DFT results

Within DFT (r2SCAN), a Ga atom (neighbours O at 1.92, 1.95, 1.98, 2.00 and 2.03 Å; H at 1.83 Å; nearest metal Zn at 2.85 Å; 1.83 Å from the defect) at interstitial H (charge -1; as H on metal; nearest metals Ga at 1.8 Å, In at 1.9 Å, Ga at 2.7 Å, Zn at 3.0 Å and In at 3.1 Å) in amorphous InGaZnO4 (remark: such values missed their lab check; a learned potential made the glass; usually not the lowest form at this charge) is found to have a quadrupole interaction constant C_Q of the ⁷¹Ga nucleus of 10.0 MHz and an EFG tensor asymmetry of 0.38.

Within HSE06 on r²SCAN geometries, a Ga atom (bonded to 4 O; 3.25 Å from the defect) at an O vacancy (charge +2; the missing O was bonded to 1 In, 1 Ga and 2 Zn; nearest metals Zn at 2.3 Å, In at 2.7 Å, Zn at 2.7 Å, Ga at 2.9 Å and Ga at 3.3 Å) in amorphous InGaZnO_x (In/Ga/Zn molar ratio 3/1/2) (remark: such values missed their lab check; a learned potential made the glass) is found to have a quadrupole interaction constant C_Q of the ⁷¹Ga nucleus of 12.2 MHz.